DFT results

Formula  Space group  Functional  Result
LiMgHf2Rh4  R-3m  DFT-r2SCAN  field gradient's asymmetry (Hf) 0.00; quadrupole coupling size (Hf) 15.9 MHz; highest NQR line (Hf) 3.40 MHz
Ag2CmO4  C2/c  DFT-r2SCAN  nearest neighbours (Ag–O) 2.01 Å; nearest neighbours (Cm–O) 2.44 Å
NpRh3  Pm-3m  DFT-r2SCAN  field gradient Vzz (Rh) -7.63 ×10²¹ V/m²; field gradient's asymmetry (Rh) 0.00
Ba2Cu6P3  P-62m  DFT-r2SCAN  shear modulus 23.8 GPa; Young's modulus 61.5 GPa; Poisson ratio 0.29; density 5.65 g/cm³; hydrostatic bulk modulus 47.8 GPa; universal anisotropy index 2.0